Simulation summary

formula; symmetry; case; theory; remark; result
orthorhombic Ba2NiSi3; Pmm2; -; MS-PBEl; -; mean atomic volume 25 A^3/atom
trigonal HfZrSnSe6; P312; -; PET-OMat-S+D3(BJ) (machine-learned potential); -; "elastic stiffness constant C44 14.28 GPa; Poisson's ratio (Hill) 0.261"
rhombohedral MnHfO3; R-3; on the lattice of MnPtO3; vdW-DF2; -; largest local magnetic moment (spin contribution) 4.450 Bohr magnetons
tetragonal AcAgOTe; P4/nmm; -; CAM-B3LYP; -; lowest ω_opt(Γ) (< 0 if imaginary) 41.51 cm^-1
Cd2Cu; P4/mmm; -; MACE-MPA-0 (machine-learned potential); -; K0 59 GPa
orthorhombic Ga2Al4P3As3; Pmm2; -; r²SCAN; doubtful; electron effective mass m* 0.34 m₀
CrMo3Ru2; R-3m; +2.4% biaxial strain in the (11-20) plane, other dimensions held; HSE06; -; lowest ω_opt(Γ) (< 0 if imaginary) 60.80 cm^-1
cubic Ba2ScRuO6; Fm-3m; -; MACE-MPA-0 (machine-learned potential); not the ground state; formation energy from the elements -2.6 eV per atom
rhombohedral Sc4Pt3; R-3m; -; GGA-PBEsol; -; mean atomic volume 19 A^3/atom
cubic Cs2NaRhCl6; Fm-3m; -; PBEsol0; -; calculated Eg (direct) 3.826 eV
TiTa2CN2; P-3m1; -; r²SCAN; -; electrical resistivity at 300 K 35 μΩ·cm
hexagonal Hf2TiMnAl3; P6mm; -; r²SCAN; doubtful; "lattice parameter along the a axis 5.221 angstrom; unit cell dimension c 5.124 angstrom; crystallographic density Dx 7.423 g cm⁻³; average nearest-neighbor distance 2.668 angstrom; mean nearest-neighbour (NN) distance of hafnium for a coordination number of 15 3.095 angstrom"
tetragonal CaMg2Al2; I4/mmm; -; r²SCAN; -; mean density of states in a window of roughly ±0.2 eV centred on EF 0.441 states/eV per atom
rhombohedral SrMgCuGa; R3m; -; GGA-PBEsol; -; mean atomic volume 24 A^3/atom
orthorhombic WSi5C6; C222; -; BLYP; doubtful: it includes the strain energy of another functional's geometry; formation energy from the elements 0.1 eV per atom
SrMgAg2AlIn; C2/m; -; r2SCAN+D4; -; mean atomic volume 23 A^3/atom